Simulation summary

We ran r²SCAN on the (201) surface of Pd5Zn2In2 (P4/mmm) and found that its surface energy is 1.17 J/m².

When the (123) surface of LiZnGeTaN4 (I-4) is calculated with r²SCAN (remark: may be polar), the surface energy is 1.89 J/m².

When the (100) surface of HgCdSbP3 (P41) is calculated with r²SCAN, the surface energy is 0.48 J/m².

We ran r²SCAN on the tetragonal strontium molybdate (211) surface and found that its surface energy is 0.68 J/m².

We ran r²SCAN on the LaHfZr₄GeNbO₁₆ (122̄) surface (#4) and found that its surface energy is 1.28 J/m².

We ran r²SCAN on the (111) surface of Cs2NaIrF6 (Fm-3m) and found that its surface energy is 0.41 J/m².

When the (211) surface of ε-Cu3Sn (Pmmn) is calculated with r²SCAN, the surface energy is 1.07 J/m².

When the Ba₂Te₇O₁₆ (201̄) surface (#5) is calculated with r²SCAN, the surface energy is 0.47 J/m².